Computed values

amorphous SiO2 with an orthorhombic Hf0.5Zr0.5O2(100) overlayer, O atom (bonded to 1 Zr at 1.89 Å and 1 Hf at 1.94 Å with an angle of 124°; 5.1 Å from the defect's centre; 0.1 Å into the orthorhombic Hf0.5Zr0.5O2 from the interface) at an O vacancy (charge 0; 0.7 Å into the amorphous SiO2 from the interface) in a stack | PBEsol ΔSCF on HSE06 geometries (remark: atoms' shifts narrowly missed their lab check; one small model of the interface; the alloy is an ordered stand-in; atoms move off their sites; not converged with the cell's size) | O 1s binding energy shift with respect to the same atom without the defect -1.63 eV | initial-state term of ΔE_B(O 1s) relative to the same atom in the defect-free model -1.08 eV
a-Al2O3 with a surface OH coverage of 7.2 per nm², Mo(CO)6 adsorbed on a full inhibitor layer of 1,3-dimethylimidazol-2-ylidene (bound by IMe → IMe*; 0.9 per nm²), 1.11 nm² cell | transition-state theory on optB88-vdW//r²SCAN+rVV10 (remark: not checked against measurements; one patch of a glass that a learned potential made; the slab has a lower form; with estimated vibrations) | Arrhenius E_des for intact molecular desorption at 250 °C 0.89 eV | log10 of the rate coefficient for molecular desorption in s⁻¹ at 150 °C 5.8 | log10 of the rate coefficient for molecular desorption in s⁻¹ at 250 °C 7.8 | log10 of the rate coefficient for molecular desorption in s⁻¹ at 350 °C 9.2
Ge in Fd-3m, Pb on Ge's site at the extrinsic stacking fault on (111), charge 0 | HSE06 on r²SCAN geometries (VASP) (remark: not checked against measurements) | E_seg at the site nearest the fault plane, negative for binding -0.002 eV | minimum segregation energy among sites near the fault, negative if attractive -0.043 eV
non-crystalline Al2O3 layer over a non-crystalline InGaZnO4 underlayer, O vacancy with added 2 H (charge +4; 1.8 Å into the amorphous InGaZnO4 from the interface; nearest its centre are O at 1.1 Å, H at 1.3 Å and Ga at 1.3 Å) in a stack | PBEsol on HSE06 geometries (remark: atoms' shifts narrowly missed their lab check; one small model of the interface; includes a wider rearrangement of the stack; atoms move off their sites; the passivant doesn't stay bonded at the defect; the defect has rebonded away from its first site) | change in initial-state O 1s binding energy caused by the defect at one atom 3.0 Å from its centre 1.30 eV | change in initial-state In 3d binding energy caused by the defect at one atom 3.1 Å from its centre 1.34 eV | change in initial-state Al 2p binding energy caused by the defect at one atom 3.2 Å from its centre 1.08 eV | change in initial-state Zn 2p binding energy caused by the defect at one atom 3.3 Å from its centre 1.60 eV | change in initial-state Al 2p binding energy caused by the defect at one atom 3.4 Å from its centre 0.97 eV | mean defect-induced chemical shift of the oxygen 1s binding energy (initial state, 2 atoms at 3.5 Å from the defect centre) 0.85 eV
fluorosilicate glass (SiOF) with 7% F (modelled as Si36F8O68), reaction Si-F + NH3 → Si-NH2 + HF of one molecule with one Si-F bond, at one 1.58 Å bond picked as typical, with the attacked Si bonded to F at 1.58, O at 1.60, O at 1.61 and O at 1.61 Å, and the leaving F to 1 Si | PBE0-D3(BJ) on r²SCAN+rVV10 geometries (remark: barely checked against measurements; the glass is a bond-switching model; probably about 0.2 eV too low, to judge by coupled cluster on molecules) | transition-state energy relative to the gas-phase molecule and pristine glass 0.90 eV | activation energy E_a from the lowest-energy pre-reaction state at the bond 1.23 eV
[Ag(NH2OH)(H2O)3]+ in aqueous media, roughly seesaw, singlet, ligand bound by 1 amine N, protonated at O on N; ligand, in any protonation state: hydroxylamine | ωB97M-V/SMD//B3LYP-D4 with no outer waters | ligand amine N–Ag Wiberg bond order 0.24 | lowest Wiberg index between silver and an aqua ligand 0.04 | largest Wiberg index between silver and any aqua ligand 0.13
amorphous InGaZnO_x (In/Ga/Zn molar ratio 4/2/3), O atom (bonded to 2 In, 1 Ga and 1 Zn; 2.85 Å from the defect) at interstitial H (charge -1; as a hydroxyl; nearest metals Zn at 2.4 Å, In at 2.6 Å, In at 2.6 Å, In at 3.0 Å and In at 3.0 Å) | r2SCAN (remark: not checked against measurements; a learned potential made the glass; it may ionize in a larger cell; metals trap two of the electrons, and in HSE06 such forms are almost never as stable as charge +1; includes a lasting rearrangement of the glass; without the cell's charged background, about 0.2 eV higher per unit of positive charge; with the core hole its sign may differ) | initial-state O 1s core-level shift (CLS) from the mean O binding energy in the defect-free film -0.34 eV | initial-state O 1s core-level shift (CLS) from the same atom's binding energy in the pristine structure -0.26 eV
2H-phase WSe2 (P63/mmc) with 6.25% substitution of As for Se (dopant density 2.0×10²¹ cm⁻³), bulk layered crystal, periodic array of neutral dopants, at the undoped r2SCAN+rVV10 lattice, no spin-orbit coupling | LAK on r²SCAN+rVV10 geometries (remark: not checked against measurements) | As-projected weight of the conduction-band edge 0.7 % | conduction-band-edge spin splitting ΔE_c (minority − majority) 0.016 eV
polar o-phase of Hf0.25Zr0.75O2 (Pca2₁), stress-free, one quasi-random Zr24Hf8O64 cell, single domain, axis 1 the long one and 3 along the polarization as counted from fluorite | HSE06 (remark: not checked against measurements) | e33 -1.38 C/m2 | e31 -1.96 C/m2 | e32 -1.69 C/m2 | e15 -0.32 C/m2 | e24 0.62 C/m2
gaseous FeCl2(CO)3, name: tricarbonyldichloroiron | B2GP-PLYP-D3(BJ)//ωB97X-D3(BJ) (remark: not checked against measurements; spin-contaminated) | VDE of the anion 3.73 eV
SiHOC(CF3)(CHC(CF3)(O))(ads) → SiOC(CF3)(CHC(CF3)(O))(ads) + H(ads) on Ru(0001) | rev-vdW-DF2 (remark: this method missed its lab check) | transition-state energy relative to the adsorbed reactant 0.09 eV
Si30C10O55H30 model of organosilicate glass (SiCOH) with a methyl-to-silicon ratio of 1:3, one NH3 molecule, at one cell's bottleneck, centred 1.25 Å from the nearest atom of the undisturbed glass, closest contact H to O 2.10 Å | transition-state theory on r²SCAN+rVV10 (remark: not checked against measurements; the glass is a bond-switching model; a lower path may be missing; uncertain by an order of magnitude or more; a real film may be far more permeable) | log10 P at 200 °C for that cell (dilute-gas permeability P in mol/(m·s·Pa)) -19.4 | log10 P at 400 °C for that cell (dilute-gas permeability P in mol/(m·s·Pa)) -18.0
bare Si(100) slab with p(2×2) dimer buckling, Si atom (bonded to 4 I) of intact adsorbed SiI4, coverage 0.85 per nm² | HSE06 ΔSCF on r²SCAN+rVV10 geometries (remark: its lab check passed, but had no case like this; at best metastable, as a reacted form is lower; less sure, as electrons probably drifted into a level that the hole pulls down) | Si 2p3/2 XPS peak position on a binding-energy scale zeroed at the adsorbate-free surface's vacuum level and calibrated with one measured line 107.17 eV | Si 2p3/2 chemical shift referenced to the substrate's own Si 2p3/2 line 2.88 eV
F_O in amorphous In-Ga oxide (In:Ga = 3:1), at an O site originally bonded to In at 2.15 Å, In at 2.16 Å, In at 2.17 Å, In at 2.21 Å | HSE06 (remark: a learned potential made the glass; not checked against measurements; one site in one model) | V_O filling energy per ½F2 (charge 0 vacant, +1 occupied, ε_F at the CBM, negative if energy is released) -4.62 eV | V_O filling energy per ½F2 (charge +2 vacant, +1 occupied, ε_F at the CBM, negative if energy is released) -4.58 eV
InGaZnO4 in the amorphous state, O atom (bonded to 2 In and 1 Ga; 2.89 Å from the defect) at an O vacancy holding one H (charge +1; as H on metal; the missing O was bonded to 2 Ga and 1 Zn; nearest metals Ga at 1.8 Å, Zn at 2.0 Å, Ga at 2.8 Å, In at 2.9 Å and In at 3.4 Å) | HSE06 on r²SCAN geometries (remark: such values missed their lab check; a learned potential made the glass; includes a lasting rearrangement of the glass) | ¹⁷O quadrupole coupling constant (C_Q) -5.42 MHz
gas-phase fragmentation of the loose ion–neutral complex BH3(AsH3)⁻ to H⁻ + BH2(AsH3) | ωB97M-V//ωB97X-D3(BJ) (remark: not checked against measurements) | dissociation energy D_0 3.78 eV
a-HfO2-coated MoS2 monolayer, Hf atom (bonded to 7 O at 2.01 to 2.28 Å and 1 H at 2.27 Å; bonded to the added H; 5.7 Å into the amorphous HfO2 from the interface) at interstitial H (charge +1; 3.7 Å into the amorphous HfO2 from the interface) in a stack | PBEsol ΔSCF on HSE06+D3(BJ) geometries (remark: atoms' shifts narrowly missed their lab check; one small model of the interface; the frozen core made Hf's shifts 21% too large in test molecules) | Hf 4f core-level shift with respect to the mean binding energy in the interior of a-HfO2 without the defect 0.36 eV | initial-state component of the Hf 4f binding-energy shift, referenced to the average peak position inside the pristine a-HfO2 0.39 eV | final-state relaxation component of the hafnium 4f photoemission shift from the average line inside the amorphous HfO2 before the defect is introduced -0.03 eV
C2H6 adsorbed on the Si-terminated HfSi(210) surface (b < c < a) | rev-vdW-DF2 (remark: this method missed its lab check on binding energies) | ΔG_ads (harmonic approximation, 200 °C, 10 Pa) 0.63 eV | ΔG_ads (harmonic approximation, 300 °C, 10 Pa) 0.84 eV | ΔG_ads (harmonic approximation, 400 °C, 10 Pa) 1.04 eV
free-standing (101) slab of monoclinic (P21/c) HfO2 with 8 cation layers, with 2 H2O taken up on each face per 41 Å² cell | r²SCAN+rVV10 (remark: not checked against measurements) | E − E_ref (ref.: bulk monoclinic P21/c with isolated H2O at 0 K) 150.4 meV per cation
CoO(100) at zero adsorbate coverage, reaction Co* + TiCl4(g) → [1 Ti in Co's place, with 2 Cl adsorbed]* + CoCl2(g) at a top Co atom (originally bonded to 5 O), 1.42 nm² cell | HSE06-D3(BJ)//r²SCAN+rVV10 (remark: not checked against measurements; a structure isn't fully relaxed) | reaction energy for the conversion step -1.35 eV
the gas-phase dissociation Hf(NH2)(NMe2) → Hf(NH2) + NMe2 | B2GP-PLYP-D3(BJ)//ωB97X-D3(BJ) (remark: not checked against measurements) | bond dissociation energy D_0 4.07 eV
MoSi2 in I4/mmm, C11b structure, in tension along [001], other stresses relaxed | PBEsol | σ_true (tension, ε = 1%) 4.70 GPa | σ_true (tension, ε = 2.5%) 11.0 GPa | σ_true (tension, ε = 5%) 19.6 GPa | σ_true (tension, ε = 7.5%) 25.8 GPa
rhombohedral triniobium octaiodide in R-3m, No. 166 | rev-vdW-DF2 (remark: not checked against measurements; open d shells are described poorly without a U) | Gibbs free energy of formation at 200 °C from solid Nb and I2 gas at 1 bar (harmonic approximation) -0.511 eV atom⁻¹ | Gibbs free energy of formation at 300 °C from solid Nb and I2 gas at 1 bar (harmonic approximation) -0.449 eV atom⁻¹ | Gibbs free energy of formation at 400 °C from solid Nb and I2 gas at 1 bar (harmonic approximation) -0.386 eV atom⁻¹
dissociation of adsorbed Mo(NH3)F3 into adsorbed Mo(NH3)F2 and F on Mo/N-terminated β-Mo2N(001) | r²SCAN+rVV10//rev-vdW-DF2 (remark: the same calculation in rev-vdW-DF2 missed its lab check) | transition-state energy relative to the adsorbed reactant 0.39 eV